(10-10) hexagonal close-packed lutetium surface, 9.1 Å thick film
functional: SevenNet-l3i5 (machine-learned potential)
surface energy σ: 0.73 J m-2

(11-20) PbSnSSe surface [R3m], 8.5 Å thick film
functional: PBE
ionisation energy: 4.52 eV

Ge2AsP, sheet
functional: PBE
remark: doubtful
ionisation energy: 5.35 eV

MgTaNbO6 [P-421m], (001) surface, 9.2 Å film
functional: HSE06
ionisation energy: 8.77 eV

Cr3Te4 [C2/m]
functional: PET-OMat-S (machine-learned potential)
volume per atom: 24.9 Å^3/atom

Mg2Zn3O5 [R3m]
functional: PBE
E_form: -1.89 eV/atom

In3Sb3SeS8 [Cm]
functional: PBE+D3
volume per atom: 24.1 Å^3/atom

K2RhF6 (potassium hexafluororhodate(IV)) [P-3m1]
functional: PBEsol
volume per atom: 14.6 Å^3/atom

(10-10) MnPdGe surface [P-62m], 4.1 Å thick film
functional: PBEsol
average nearest-neighbor distance ⟨d_NN⟩: 2.542 Å
film thickness (nucleus to nucleus): 2.332 Å
separation of the closest pair of atoms: 2.473 Å

HfZrNb2O8 [Pmm2], neutral oxygen vacancy (V_O) (site 4 of 6), 24 atoms per supercell
functional: PBE
density of states within about 0.4 eV of the Fermi energy: 0.313 states/eV per atom

ordered Si0.5Ge0.3Sn0.2 [R3m], antimony replacing tin (Sb_Sn) (next to 4 Si), 16.7% Sb doping
functional: r2SCAN
a-axis lattice constant: 4.053 Å
lattice parameter c: 49.84 Å
average nearest-neighbor distance at the 4-coordinate dopant site: 2.582 Å
change in cell volume per atom: -0.084 %

clausthalite (lead(II) selenide)
functional: HSE06@PBE
calculated bandgap: 0.54 eV
observed: band gap = 0.27 eV (cubic, 300 K)